First-principles data

## GaAlO3 (P21/m)
hybrid DFT (HSE06) results
crystal density: 4.511 g/cm³
mean nearest-neighbour (NN) spacing: 1.817 Å
lattice parameter a: 4.977 Å
lattice constant b: 3.048 Å
lattice constant c: 7.304 Å
β (conventional cell): 106.0 degrees

## Mn2RhB2 (Cmmm)
DFT (r2SCAN) results
crystal density: 7.775 g/cm³
mean nearest-neighbour (NN) spacing: 2.057 Å
lattice parameter a: 2.976 Å
lattice constant b: 10.94 Å
lattice constant c: 3.075 Å
average Rh-site bond length (2 nearest neighbors): 2.253 Å

## BaFeSO (P21/m)
hybrid DFT (HSE06) results
crystal density: 5.007 g/cm³
mean nearest-neighbour (NN) spacing: 2.305 Å
lattice parameter a: 4.075 Å
lattice constant b: 6.224 Å
lattice constant c: 6.630 Å
β (conventional cell): 107.9 degrees

## In2AlNAs2 (P3m1)
DFT (r2SCAN) results
crystal density: 5.332 g/cm³
mean nearest-neighbour (NN) spacing: 2.270 Å
lattice parameter a: 3.950 Å
lattice constant c: 9.690 Å
average As-site bond length (4 nearest neighbors): 2.525 Å

## platinum (Pt) (P63/mmc)
DFT (PBEsol) results
crystal density: 21.51 g/cm³
mean nearest-neighbour (NN) spacing: 2.751 Å
lattice parameter a: 2.751 Å
lattice constant c: 9.189 Å
shortest interatomic distance involving Pt: 2.751 Å
measured: Pt (fc cubic, Fm-3m): density 21.5 g/cm³ (293 K)

## CdPbN2 (I-42d)
DFT (r2SCAN) results
crystal density: 8.489 g/cm³
mean nearest-neighbour (NN) spacing: 2.210 Å
lattice parameter a: 5.175 Å
lattice constant c: 10.16 Å
average Pb-site bond length (4 nearest neighbors): 2.193 Å

## Sr2Ru4Ge2AsP (Amm2)
DFT (r2SCAN) results
crystal density: 7.311 g/cm³
mean nearest-neighbour (NN) spacing: 2.540 Å
lattice parameter a: 5.961 Å
lattice constant b: 5.958 Å
lattice constant c: 10.62 Å
average nearest-neighbor distance around P (CN = 4): 2.297 Å

## ZrGa7 (Fm-3m)
DFT (r2SCAN) results
crystal density: 6.839 g/cm³
mean nearest-neighbour (NN) spacing: 2.919 Å
lattice parameter a: 8.255 Å
average Ga-site bond length (12 nearest neighbors): 2.919 Å

## ordered Sn0.25Si0.375Ge0.375 (Cm)
DFT (r2SCAN) results
crystal density: 4.579 g/cm³
mean nearest-neighbour (NN) spacing: 2.462 Å
lattice parameter a: 15.23 Å
lattice constant b: 4.088 Å
lattice constant c: 7.094 Å
β (conventional cell): 117.6 degrees

## NbIrSn (F-43m), +0.8% biaxial strain in the (001) plane
DFT (r2SCAN) results
crystal density: 11.14 g/cm³
mean nearest-neighbour (NN) spacing: 2.694 Å
min. Nb–1NN distance: 2.694 Å
distance from niobium to the furthest atom in its first coordination sphere: 2.694 Å
strain perpendicular to the (001) plane: -0.768 %

## MgAu3 (I4/mmm)
DFT (r2SCAN) results
crystal density: 14.76 g/cm³
mean nearest-neighbour (NN) spacing: 2.896 Å
lattice parameter a: 4.095 Å
lattice constant c: 8.255 Å
average Mg-site bond length (12 nearest neighbors): 2.903 Å

## KRbMg2As2 (P4mm)
DFT (r2SCAN) results
crystal density: 3.216 g/cm³
mean nearest-neighbour (NN) spacing: 2.980 Å
lattice parameter a: 4.573 Å
lattice constant c: 7.975 Å
average Rb-site bond length (9 nearest neighbors): 3.615 Å

## KSrMgIn (F-43m)
DFT (r2SCAN) results
crystal density: 3.042 g/cm³
mean nearest-neighbour (NN) spacing: 3.612 Å
lattice parameter a: 8.342 Å
average K-site bond length (8 nearest neighbors): 3.612 Å

## Ni2CuIn3 (Cmmm)
DFT (r2SCAN) results
crystal density: 8.363 g/cm³
mean nearest-neighbour (NN) spacing: 2.615 Å
lattice parameter a: 5.327 Å
lattice constant b: 8.922 Å
lattice constant c: 4.390 Å
average Cu-site bond length (10 nearest neighbors): 2.652 Å

## Cs2K2ZnP2 (R-3m)
hybrid DFT (HSE06) results
crystal density: 2.850 g/cm³
mean nearest-neighbour (NN) spacing: 2.888 Å
lattice parameter a: 6.056 Å
lattice constant c: 25.94 Å
first-shell ⟨d⟩ at the P site: 2.217 Å

## RuCu (I41/amd)
DFT (r2SCAN) results
crystal density: 10.87 g/cm³
mean nearest-neighbour (NN) spacing: 2.606 Å
lattice parameter a: 3.702 Å
lattice constant c: 7.339 Å
average Cu-site bond length (12 nearest neighbors): 2.610 Å

## barium sulfide (BaS) (P63/mmc)
DFT (r2SCAN) results
crystal density: 4.315 g/cm³
mean nearest-neighbour (NN) spacing: 3.199 Å
lattice parameter a: 4.402 Å
lattice constant c: 7.767 Å
average S-site bond length (6 nearest neighbors): 3.199 Å
measured: BaS (Fm-3m): density 4.25 g/cm³ (given as specific gravity)

## CuZr3N4 (I4/mmm)
DFT (r2SCAN) results
crystal density: 6.955 g/cm³
mean nearest-neighbour (NN) spacing: 2.223 Å
lattice parameter a: 4.492 Å
lattice constant c: 9.309 Å
average Cu-site bond length (6 nearest neighbors): 2.321 Å

## Cu3In3SiSe8 (P-4)
hybrid DFT (HSE06) results
crystal density: 5.276 g/cm³
mean nearest-neighbour (NN) spacing: 2.431 Å
lattice parameter a: 5.833 Å
lattice constant c: 11.05 Å
average In-site bond length (4 nearest neighbors): 2.604 Å

## ScNi2Si2 (I4/mmm)
DFT (PBEsol) results
crystal density: 5.361 g/cm³
mean nearest-neighbour (NN) spacing: 2.381 Å
lattice parameter a: 3.766 Å
lattice constant c: 9.542 Å
average Sc-site bond length (16 nearest neighbors): 2.971 Å
measured: a = 3.806, c = 9.579 Å (tetragonal)

## NbMo7 (I4/mmm)
DFT (r2SCAN) results
crystal density: 9.978 g/cm³
mean nearest-neighbour (NN) spacing: 2.736 Å
lattice parameter a: 4.477 Å
lattice constant c: 12.70 Å
average Nb-site bond length (8 nearest neighbors): 2.754 Å

## Sc2O2Te (P-3m1)
DFT (r2SCAN) results
crystal density: 5.218 g/cm³
mean nearest-neighbour (NN) spacing: 2.284 Å
lattice parameter a: 3.660 Å
lattice constant c: 6.847 Å
average Te-site bond length (18 nearest neighbors): 3.340 Å

## In4B3Sb3As4 (R3m)
DFT (PBEsol) results
crystal density: 6.062 g/cm³
mean nearest-neighbour (NN) spacing: 2.366 Å
lattice parameter a: 3.669 Å
lattice constant c: 81.54 Å
average B-site bond length (4 nearest neighbors): 2.196 Å

## ordered MgS0.5Te0.5 (P3m1)
DFT (r2SCAN) results
crystal density: 3.103 g/cm³
mean nearest-neighbour (NN) spacing: 2.560 Å
lattice parameter a: 4.291 Å
lattice constant c: 13.98 Å
average Mg-site bond length (4 nearest neighbors): 2.633 Å